monoclinic InSb₃P₂As₂ (No. 8), on the lattice of InGa3P2As2 by PBEsol -> density of states N(E) averaged over approximately EF ± 0.2 eV 0.386 states/eV per atom
bcc Pb by WC -> density of states N(E) averaged over approximately EF ± 0.2 eV 0.571 states/eV per atom, avg. Fermi velocity vF 13.56 10⁵ m/s
hexagonal LaAgAs (No. 194) by WC -> density of states N(E) averaged over approximately EF ± 0.2 eV 0.909 states/eV per atom
hexagonal W₂AlC (No. 194), -1.5% biaxial strain in the (10-10) plane by PBEsol -> density of states N(E) averaged over approximately EF ± 0.2 eV 0.575 states/eV per atom, E_strain 7.718 meV per atom, avg. in-plane stress (+ = tension) -6.586 GPa
hexagonal Hf₆NiGe₂ (No. 189), +1% uniaxial strain along [0001] by MS-PBEl -> density of states N(E) averaged over approximately EF ± 0.2 eV 0.910 states/eV per atom, E_strain 0.808 meV per atom, axial stress under uniaxial loading (tensile positive) 1.086 GPa
hcp V (P63/mmc) by PBEsol -> density of states N(E) averaged over approximately EF ± 0.2 eV 1.693 states/eV per atom, avg. Fermi velocity vF 3.356 10⁵ m/s, structural energy difference ΔE relative to the bcc phase 265.2 meV per atom
Sr2BaAl (P4mm) by PBEsol+D3(BJ) -> density of states N(E) averaged over approximately EF ± 0.2 eV 0.936 states/eV per atom, avg. Fermi velocity vF 2.597 10⁵ m/s
TiIr (Cmcm) by r2SCAN -> density of states N(E) averaged over approximately EF ± 0.2 eV 0.774 states/eV per atom, energy relative to the Cmmm phase 6.94 meV per atom
tetragonal Ti₂FeH₂ (No. 139) by OFR2 -> density of states N(E) averaged over approximately EF ± 0.2 eV 0.253 states/eV per atom
tetragonal VGe₂ (No. 139) by LDA -> density of states N(E) averaged over approximately EF ± 0.2 eV 0.416 states/eV per atom, avg. Fermi velocity vF 4.902 10⁵ m/s
orthorhombic PdSn₂ (No. 58) by HISS+SOC -> density of states N(E) averaged over approximately EF ± 0.2 eV 0.310 states/eV per atom
Nb3Co4Cu (I4/mmm) by r2SCAN -> density of states N(E) averaged over approximately EF ± 0.2 eV 0.756 states/eV per atom